Computed values

At the r2SCAN meta-GGA level, TiGeSb [Pnma, orthorhombic] shows a ΔEf of -0.4 eV per atom.
At the r2SCAN+U level, a neutral O vacancy defect (Vac_O) in Ba2CuFeO5 [Pmmm, orthorhombic] shows a net magnetic moment of the vacancy supercell relative to the pristine supercell of -0.31 μ_B.
At the r2SCAN, against HSE06's band edges level, interstitial H in NaNbO2 [P63/mmc] shows a donor ionization energy of 0.97 eV, a Hi acceptor level above the VBM of 1.62 eV and an ionisation energy of the defect's deepest level with respect to the closer band edge of 0.97 eV.
According to r2SCAN meta-GGA, CsPbF3 [R3c] has a ΔEf of -2.7 eV per atom.
At the r2SCAN+rVV10 level, Hf2Sb3Te [P4/nmm] shows a net magnetic moment μ of 0.0 μ_B/atom.
According to r2SCAN meta-GGA, Mn3GaC [Pm-3m, cubic] has a D_calc of 6.50 g/cc, an energy relative to the most stable decomposition products of -8 meV per atom, a cohesive energy of 4.19 eV per atom and an electronic density of states at the Fermi level N(EF) of 0.46 per eV per atom.
According to r2SCAN+rVV10, thorium ditelluride [P63/m, hexagonal] has a D_calc of 8.00 g/cc, an energy relative to the most stable decomposition products of 35 meV per atom and a cohesive energy of 5.20 eV per atom.
According to r2SCAN+rVV10, V2CS2 [P-3m1, trigonal] has a net magnetic moment μ of 0.0 μ_B/atom.
At the DFT (PBE) level, Th2Sn [P63/mmc] shows a ΔEf of -0.4 eV per atom.
At the r2SCAN+rVV10 level, the (01-12) face of Cd5O2(OH)6 [R-3m, rhombohedral] (remark: may be polar) shows a surface energy σ of 0.8 J/m^2.
At the r2SCAN meta-GGA level, BaSr4O5 [C2/m, monoclinic] shows a net magnetic moment μ of 0.0 μ_B/atom.
According to r2SCAN meta-GGA, ScCuSn [P63mc, hexagonal] has a ΔEf of -0.6 eV per atom.
At the r2SCAN meta-GGA level, ZrNiSi [F-43m, cubic] shows a V/N of 16 Å3/atom.
At the r2SCAN+rVV10 level, Rb2BaO2 [P-3m1, trigonal] shows a ΔEf of -1.8 eV per atom.
According to r2SCAN meta-GGA, Ti3IrGa5 [P-62m, hexagonal] has a ΔEf of -0.5 eV per atom.
At the r2SCAN, of the electrons alone, at long wavelengths level, PbGe(BO3)2 [R-3, rhombohedral] shows a refr. index of 1.940 and a Δn of 0.068.
At the r2SCAN, with faces that PET-OMat relaxed and DFT didn't level, cadmium orthosilicate [Fddd, orthorhombic] (face: (0 1 0)) shows an energy of formation for a particle size of 5 nm, from surface slabs optimised solely by an ML potential of -2.006 eV per atom.
At the an estimate of Eu²⁺'s light (r2SCAN+U ΔSCF and a learned potential's force constants) level, Sr3P6O6N8 [P-3, trigonal] shows a predicted Stokes shift ΔS for Eu²⁺ of 0.38 eV and an estimated FWHM of the Eu²⁺ emission band at 300 K of 260 meV.
According to RPBE, the (112) face of AcPtInSn2 [P4/nmm, tetragonal] has an adsorption energy of atomic carbon at the GGA-RPBE level of 3.81 eV, a ΔE_ads(CH3) at the RPBE level of 0.83 eV and an E_ads(C) − E_ads(CH3) (RPBE) of 2.98 eV.
According to HSE (25% exact exchange in Si, 33% in Ge) defect energies with mass action, germanium (dopant: gallium, concentration: 10^20.07 atoms/cm³, growth temperature: 800 °C) (remark: an upper limit) has a log10(compensating charge concentration [cm^-3]) of 12.
According to r2SCAN meta-GGA, Cu2As [P4/nmm, tetragonal] has a net magnetic moment μ of 0.0 μ_B/atom.
At the r2SCAN meta-GGA level, LuCoNi [Imma, orthorhombic] shows a net magnetic moment μ of 0.4 μ_B/atom.
According to r2SCAN meta-GGA, BaLaMnH6 [F-43m] has a net magnetic moment μ of 0.0 μ_B/atom.
At the r2SCAN+rVV10 level, LiCe2Os [Fm-3m, cubic] shows a maximum local magnetic moment of 0.50 μ_B, a magnetic polarization J of 0.15 T, an absolute value of the spin polarization at EF of 25 % and an E(lowest non-FM order) − E(FM) of 1 meV per magnetic atom.